compound  system  theory  signed vertical distance of O above the clean slab's top atoms [Å]  shortest O–Si distance [Å]  shortest distance from this oxygen atom to another oxygen atom of the layer [Å]  Bader charge on O [e]
subsurface interstitial O under the Si-terminated tetragonal WSi2(112) surface  the most weakly bound atom of an adsorbed layer of 4.8 O atoms/nm² (4 per cell), with the others left on the surface, most stable site up to 2.15 Å deep  rev-vdW-DF2  -1.03  1.69  2.41  -1.63